Q: What does SevenNet-0 (machine-learned potential) give for ordered Mg0.2Cd0.4Zn0.4O (#1) (under biaxial strain of -3% in the (001) plane, other dimensions fixed)?
A: The ΔE vs. the undeformed cell is 19.93 meV per atom and the average of the two in-plane principal stresses (tension taken as positive) is -8.051 GPa.

Q: What does HSE06+D3 give for C4Br4S3 (P-1) (+1.5% biaxial strain in the (010) plane)?
A: The volume per atom is 25.5 A^3/atom.

Q: What does MACE-MPA-0 (machine-learned potential) give for RuZrNbN2 (ruthenium zirconium niobium nitride) (#160) (uniaxial strain ∥ [0001]: -1%)?
A: The volume per atom is 12.4 A^3/atom.

Task: estimate the PBEsol result for Li3VO4 (lithium vanadium oxide) (#139).
Answer: mass density 3.512 g/cm³, mean nearest-neighbor separation 1.902 Å, lattice parameter a 3.934 Å, length of lattice vector c 8.294 Å and V-site bond length averaged over the 6 nearest neighbours 1.904 Å

Q: What does rev-vdW-DF2 give for AgAuAl2O4 (C2)?
A: The calculated direct gap Eg,dir is 1.742 eV.

Q: What does PBEsol give for bcc V (uniaxial strain ∥ [111]: +2.25%)?
A: The density of electronic states g(E) within roughly 0.2 eV on either side of the Fermi level is 1.754 states/eV per atom, the Fermi-surface average of vF is 4.001 10⁵ m/s, the ΔE vs. the undeformed cell is 0.661 meV per atom and the uniaxial stress (tension positive) is 1.540 GPa.

Task: estimate the r2SCAN result for RbCr5S8 (rubidium chromium sulfide) (#12) (under biaxial strain of +1.5% in the (001) plane, other dimensions fixed).
Answer: magnetization M 1.07 μB per atom

Q: What does LDA give for Al1 In3 N3 P1 (#156)?
A: The density of electronic states g(E) within roughly 0.2 eV on either side of the Fermi level is 0.086 states/eV per atom.